Computed values

When a neutral native O interstitial in α-cristobalite GeO$_2$ (24-atom cell, Ge-rich) is calculated with DFT-PBE, the formation energy E$_f$ is 4.06 eV.